r²SCAN+D3(BJ)-ATM predicts that trigonal CaTlO6Br (space group P312) (remark: doubtful) has a directionally averaged hole effective mass (harmonic mean) of 3.918 m0. PBEsol predicts that monoclinic Mg4O3F2 (space group C2/m) has a directionally averaged hole effective mass (harmonic mean) of 2.549 m0, a G_H of 74.74 GPa, a Hill Young's modulus E_H of 184.0 GPa, a ν_VRH of 0.231 and a longitudinal sound velocity v_l (polycrystalline) of 8.111 km/s. LDA (VWN) predicts that tetragonal Li2CaOS (space group P4/mmm) has a directionally averaged hole effective mass (harmonic mean) of 0.722 m0. TM gives InGaAl3Sb5 (space group Imm2) a directionally averaged hole effective mass (harmonic mean) of 0.160 m0. r2SCAN gives tetragonal KLiHgS2 (space group I-4m2) a directionally averaged hole effective mass (harmonic mean) of 0.501 m0. PBEsol predicts that trigonal ScGaAlN3 (space group P3m1) has a directionally averaged hole effective mass (harmonic mean) of 0.669 m0, a G_H of 142.6 GPa, a Hill Young's modulus E_H of 354.9 GPa, a single-crystal elastic constant C11 of 469.2 GPa and a single-crystal elastic constant C12 of 131.7 GPa. PBEsol gives cubic LaNiSb (space group F-43m) a directionally averaged hole effective mass (harmonic mean) of 0.261 m0, a G_H of 41.33 GPa, a Hill Young's modulus E_H of 107.3 GPa, a single-crystal elastic constant C11 of 196.8 GPa and a single-crystal elastic constant C12 of 34.92 GPa. PBEsol predicts that tetragonal Ca2SrZr2O7 (space group I4/mmm) has a directionally averaged hole effective mass (harmonic mean) of 1.344 m0. WC gives trigonal SrSn2S3 (space group P-3m1) a directionally averaged hole effective mass (harmonic mean) of 0.230 m0. BEEF-vdW predicts that orthorhombic KH2I (space group Pmmn) (remark: doubtful: it relaxed to a cell whose proportions differ from the given one's by over 8%) has a directionally averaged hole effective mass (harmonic mean) of 1.730 m0. AM05 predicts that Sn2Mg2S3Se (space group Pmm2) (remark: doubtful: the gap is so narrow that the bands may be inverted) has a directionally averaged hole effective mass (harmonic mean) of 0.506 m0. BLYP gives Sr2CoZnO2Se2 (space group P3m1) (remark: not the ground state; doubtful: the gap is so narrow that the bands may be inverted) a directionally averaged hole effective mass (harmonic mean) of 0.542 m0. r2SCAN predicts that tetragonal RbCsCaH4 (space group I4mm) has a directionally averaged hole effective mass (harmonic mean) of 1.248 m0. r2SCAN gives monoclinic Ca3Nb2O8 (space group C2/m) (remark: doubtful) a directionally averaged hole effective mass (harmonic mean) of 2.472 m0. PBEsol predicts that CsIBr2 (space group R-3m) has a directionally averaged hole effective mass (harmonic mean) of 1.258 m0, a G_H of 5.28 GPa, a Hill Young's modulus E_H of 13.57 GPa, a single-crystal elastic constant C11 of 19.34 GPa and a single-crystal elastic constant C12 of 8.07 GPa. PBEsol predicts that tetragonal InAl4P5 (space group I-4m2) has a directionally averaged hole effective mass (harmonic mean) of 0.328 m0, a G_H of 42.30 GPa, a Hill Young's modulus E_H of 108.4 GPa, a single-crystal elastic constant C11 of 148.3 GPa and a single-crystal elastic constant C12 of 37.18 GPa. HSE06 predicts that orthorhombic MgLaNO (space group Pmc21) (remark: doubtful) has a directionally averaged hole effective mass (harmonic mean) of 0.877 m0. PBEsol predicts that tetragonal KLiCdS2 (space group I-4m2) has a directionally averaged hole effective mass (harmonic mean) of 0.668 m0, a G_H of 10.55 GPa, a Hill Young's modulus E_H of 28.04 GPa, a single-crystal elastic constant C11 of 67.28 GPa and a single-crystal elastic constant C12 of 9.24 GPa. PBEsol predicts that monoclinic LuAlTa2O8 (space group P2/m) has a directionally averaged hole effective mass (harmonic mean) of 2.314 m0, a G_H of 100.7 GPa, a Hill Young's modulus E_H of 260.2 GPa, a ν_VRH of 0.292 and a longitudinal sound velocity v_l (polycrystalline) of 6.402 km/s. GLLB-SC predicts that cubic perovskite CsHgF3 (space group Pm-3m) (-1.2% (111) biaxial strain) (remark: doubtful) has a directionally averaged hole effective mass (harmonic mean) of 0.787 m0. AM05 gives tetragonal Ca4SbTe2Cl (space group I4/mmm) a directionally averaged hole effective mass (harmonic mean) of 0.505 m0. LDA predicts that monoclinic Mg2CdHgZnSe5 (space group Cm) has a directionally averaged hole effective mass (harmonic mean) of 0.219 m0. HSE06 predicts that monoclinic ZnSnSbP (space group Cc) has a directionally averaged hole effective mass (harmonic mean) of 0.125 m0 and a mixing enthalpy with respect to I-42d ZnSnP2 and I-42d ZnSnSb2 of 27.42 meV per atom. LDA gives monoclinic SrCaSe4 (space group P2/c) (remark: doubtful: this method may have relaxed the cell to another structure than the given one) a directionally averaged hole effective mass (harmonic mean) of 0.476 m0. PBEsol gives Ca4Sn2Te3Se3 (space group C2/m) (remark: doubtful: it relaxed to a cell whose proportions differ from the given one's by over 8%) a directionally averaged hole effective mass (harmonic mean) of 0.345 m0, a G_H of 26.43 GPa, a Hill Young's modulus E_H of 66.56 GPa, a maximum zone-centre phonon frequency ω_max of the modelled cell of 235.6 1/cm, a mixing enthalpy with respect to P-3m1 Ca2SnTe3 and P-3m1 Ca2SnSe3 of 23.55 meV per atom and a ν_VRH of 0.259. HLE16 predicts that orthorhombic Y2Sc2InN5 (space group Immm) has a directionally averaged hole effective mass (harmonic mean) of 0.469 m0. PBEsol predicts that monoclinic Rb2Hg2TeSe (space group C2/m) has a directionally averaged hole effective mass (harmonic mean) of 0.656 m0. PBEsol predicts that tetragonal RbAgCaH4 (space group I4mm) has a directionally averaged hole effective mass (harmonic mean) of 0.760 m0. r2SCAN gives orthorhombic In2SnTeO8 (space group Cmmm) a directionally averaged hole effective mass (harmonic mean) of 1.565 m0. r2SCAN gives orthorhombic SrPbSn2O6 (space group Imm2) a directionally averaged hole effective mass (harmonic mean) of 1.771 m0. MS0 gives monoclinic BaSrHfPtO6 (space group Cm) (remark: doubtful) a directionally averaged hole effective mass (harmonic mean) of 2.127 m0. rVV10 gives ZrSn2S3Se3 (space group R3) a directionally averaged hole effective mass (harmonic mean) of 0.720 m0.